DFT results

According to dielectric-dependent r2SCAN hybrid on r2SCAN geometries, Cl replacing C at the Si-core Frank partial of vacancy type in SiC (space group P63mc) (4H polytype, b = 1/4[0001], ξ along ⟨11-20⟩, faulted (0001) plane, lowest-energy core among those searched, 12.3 Å line length per defect) (remark: the same calculation in r2SCAN missed its lab check in Si; an electronic state is unsure) has a defect–dislocation interaction energy at EF = Eg/2 above the VBM, attraction counted as positive, charge +1 at the core and +3 in bulk of 2.99 eV.
According to HSE06 on r2SCAN geometries, Ni on Al's site at the threading screw (c-type) dislocation in AlN (space group P63mc) (Burgers vector [0001], line along [0001], lowest core structure found, one defect per 10.0 Å of line) (remark: the same calculation in r2SCAN missed its lab check in Si) has a binding energy to the dislocation in charge state -1 (positive = attractive) of 2.21 eV, a binding energy to the dislocation in charge state +1 (positive = attractive) of 4.50 eV and a binding energy to the dislocation in charge state 0 (positive = attractive) of 2.79 eV.
At the HSE06 on r2SCAN geometries level, He interstitial at the perfect 60° dislocation in Si (space group Fd-3m) (Burgers vector 1/2⟨110⟩, line along ⟨110⟩, glide plane (111), core structure: glide set, with a 5/7 ring and its core atoms paired along the line, one defect per 15.4 Å of line) (remark: the same calculation in r2SCAN missed its lab check) shows a binding energy to the dislocation in charge state 0 (positive = attractive) of 0.76 eV.
According to HSE06 on r2SCAN geometries, Sb substituting for As at the As-core 60° perfect dislocation in GaAs (gallium arsenide) (space group F-43m) (Burgers vector 1/2⟨110⟩, line along ⟨110⟩, glide plane (111), core structure: glide set, with a 5/7 ring and a single period, one defect per 16.0 Å of line) (remark: the same calculation in r2SCAN missed its lab check in Si) has a binding energy to the dislocation in charge state 0 (positive = attractive) of 0.38 eV.
At the DFT-r2SCAN level, the In vacancy at the In core of the Lomer edge dislocation in InP (space group F-43m) (Burgers vector 1/2⟨110⟩, line along ⟨110⟩, glide plane (001), core structure: 5/7 ring, one defect per 16.7 Å of line) (remark: this method missed its lab check in Si; may be much too strong, as the cell's other dislocations add to the shear; includes the potential of a charged line, which depends on the cell; the crystal between the cell's cores is strongly sheared; a neighbour fills the vacancy at the core or in the bulk) shows a binding energy to the dislocation in charge state +1 (positive = attractive) of 2.34 eV.
According to r2SCAN on PBEsol geometries, substitutional Zn on the W site at the 1/2⟨111⟩ 71° mixed dislocation in W (space group Im-3m) (b = 1/2⟨111⟩, line direction ⟨111⟩, slip plane (110), defect spacing of 8.2 Å along the line) (remark: this method missed its lab check) has a segregation energy to the dislocation, sign chosen so that positive means attraction of 0.98 eV.
According to RPBE on PBEsol geometries, interstitial tantalum atom at the 1/2⟨111⟩ edge dislocation in Ta (space group Im-3m) (b = 1/2⟨111⟩, line direction ⟨112⟩, slip plane (110), defect spacing of 8.0 Å along the line) (remark: the same calculation in r2SCAN missed its lab check; may not be converged with the cell's size) has a segregation energy to the dislocation, sign chosen so that positive means attraction of 3.99 eV.
According to DFT-PBEsol, Ga_Al at the 60° 1/2⟨110⟩ dislocation in Al (space group Fm-3m) (b = 1/2⟨110⟩, line direction ⟨110⟩, slip plane (111), defect spacing of 8.5 Å along the line) (remark: the same calculation in r2SCAN missed its lab check) has a segregation energy to the dislocation, sign chosen so that positive means attraction of 0.08 eV.